Calculations on orthorhombic SnZn5Ca6 (space group Immm, no. 71) with DFT (PBEsol) yield a calculated bandgap energy of 0.0 eV.
With HSEsol, we obtain for the (001) surface of tetragonal Mn3Si4 (space group I4/mmm, no. 139) (9.2 Å thin film) a calculated bandgap energy of 0.0 eV.
Calculations on rhombohedral potassium tribromide (space group R-3m, no. 166) with DFT (PBEsol) yield a calculated bandgap energy of 2.0 eV.
Calculations on the (110) surface of monoclinic Zn13Ni (space group C2/m, no. 12) (12.0 Å thin film) with HISS yield a calculated bandgap energy of 0.0 eV.
With DFT (PBEsol), we obtain for the (11-20) surface of MgCdZnSe3 (space group P3m1) (10.4 Å film) a calculated bandgap energy of 1.8 eV.
With HSE12s, we obtain for orthorhombic Ir6Hf3Sc2Y (space group Immm, no. 71) a calculated bandgap energy of 0.0 eV.
Calculations on the (11-20) surface of hexagonal InSc4C2S (space group P-6m2, no. 187) (8.4 Å thin film) with HSE06 hybrid DFT yield a calculated bandgap energy of 0.0 eV.
Calculations on monoclinic TiZrTe2Se2 (space group P2/m, no. 10) with HSE06+D3(BJ) yield a calculated bandgap energy of 0.0 eV.
Calculations on trigonal AlGeO3 (space group P-31m, no. 162) with HSE12 yield a calculated bandgap energy of 5.6 eV.
Calculations on the (110) surface of SnPtGe (space group F-43m) (11.0 Å film) with optB88-vdW yield a calculated bandgap energy of 0.0 eV.
Calculations on tetragonal AgPdSb4 (space group P4/mmm, no. 123) with DFT (PBEsol) yield a calculated bandgap energy of 0.0 eV.
Calculations on a (100) film of Mg2LaSnGe (about 9 Å thick, with Al for the outermost Mg) with HISS yield a calculated bandgap energy of 0.0 eV.